Calculated properties

Compound	Symmetry	System	Theory	Result
ScAg	-	(110) film, about 10 Å thick, with Zn for the outermost Sc	rev-vdW-DF2	density of states within about 0.2 eV of the Fermi level 0.545 states/eV per atom
Hf1 Si4 Ti1	Amm2	substitutional zirconium impurity at the hafnium site, 1 in 9	PBE	lattice constant a 3.620 Å; lattice constant b 3.617 Å; lattice constant c 14.12 Å; mean distance from the doped site to its 10 nearest neighbours 2.794 Å; change in volume per atom 0.153 %
S1 Te1 Zn2	P3m1	(11-20) surface plane, 4.0 Å film	vdW-DF2	surface energy 0.25 J/m²
Ba1 Te1	-	(110) surface slab, about 10 Å thick, with Pb for the outermost Ba	PBEsol	electron affinity 4.54 eV